Simulation summary

monoclinic HfO2, Ca incorporated on the Hf sublattice next to an interstitial H atom, charge -1, atom: O with 3 Hf at 2.09 to 2.20 Å and 1 Ca at 2.29 Å, 2.3 Å from the defect; r2SCAN meta-GGA; ground-state Bader charge of O -1.35 e; change in O Bader charge relative to the perfect crystal 0.00 e